Computed values

HSE gives orthorhombic FrAgS (Cmcm) a calculated widest DOS gap near the Fermi level EF of 2.660 eV and a calculated highest occupied to lowest unoccupied eigenvalue gap of 2.660 eV.
GGA-PBEsol predicts that neutral interstitial oxygen in tetragonal NbCrPt6 (P4/mmm) (supercell size: 32 atoms, reference: pure elements) has a formation enthalpy of 1.55 eV.
SOGGA gives La2Co2GeSi (P4mm) (remark: doubtful: the average over energy may be far from the value at the Fermi level itself, and can even change the other way) an electronic density of states near the Fermi level (within about 0.4 eV) of 0.722 states/eV per atom and a DOS spin polarization near EF of 12.96 %.
MACE-MPA-0+D3(BJ) (machine-learned potential) predicts that monoclinic CuIrS2 (C2/m) has an enthalpy of formation of -0.31 eV atom⁻¹.
r²SCAN predicts that neutral antisite zirconium on the palladium sublattice in tetragonal Zr4CoPd (P4/mcc) (simulation box of 24 atoms) has an average outward breathing displacement of the defect's nearest neighbours of 0.078 angstrom and a maximum atomic displacement in the host lattice of 0.095 angstrom.
r²SCAN+D3(BJ)+SOC predicts that a (010)-oriented surface of orthorhombic TiRuSi (Pnma) (film 7.9 angstroms in thickness) has an electronic density of states near the Fermi level (within about 0.2 eV) of 0.705 states/eV per atom.
vdW-DF gives Te substituting for Cu in Cu2ZnSnSe4 (I-42m) (1 in 8) a calculated highest occupied to lowest unoccupied eigenvalue gap of 0.000 eV.
PET-OMat-S (machine-learned potential) gives FeCo3B4 (Cmc21) a transverse elastic wave velocity in the polycrystal of 4.538 km s⁻¹ and a Debye temperature (elastic) of 759.5 K.
BEEF-vdW gives a (10-10)-oriented surface of hexagonal CuIn (P6/mmm) (film 15.3 angstroms in thickness) an E_vac − EF of 4.44 eV.
PBEsol+SOC gives a (001)-oriented surface of monoclinic Cr2Ta2C3 (C2/m) (film 9.7 angstroms in thickness) an E_vac − EF of 4.31 eV.
GAM gives BaNiSe2O8 (R-3) a largest single-site spin moment (m_max) of 1.587 μB.
SevenNet-0+D3(BJ) (machine-learned potential) predicts that HgZn2S3 (Pmm2) has a Hill shear modulus of 21.90 GPa, an isotropic Young's modulus in the Voigt–Reuss–Hill (VRH) scheme of 59.34 GPa and a Poisson's ratio (Hill) of 0.354.